Within DD-PBE0 on HSE06 geometries, a fluorine-for-carbon substitution next to a carbon-on-silicon antisite defect in 4H-SiC (4H crystal, complex on hexagonal (h) silicon and cubic (k) carbon sites, Q = 0, electron spin 1/2, roughly Cs geometry) is found to have a sum of C atomic spin populations of 0.73 electrons, a sum of F atomic spin populations of 0.01 electrons and a sum of Si atomic spin populations of 0.25 electrons.